First-principles data

Formula	Space group	System	Method	Remark	Result
BaMnBi2O8	C2/m	-	vdW-DF-cx	doubtful: it includes the strain energy of another functional's geometry	formation energy -1.33 eV per atom
scheelite-type BaMoO4	I41/a	+1.5% biaxial strain in the (001) plane	hybrid DFT (HSE06)	-	strain perpendicular to the (001) plane -1.473 %